DFT results

r2SCAN+rVV10 run on Zn₁₂CdMg₁₁O₂₄ (Pm) finished: magnetization M = 0.00 Bohr magnetons per atom
HSEsol run on Ca₂OSe (Pmmm) finished: computed E_gap = 2.54 eV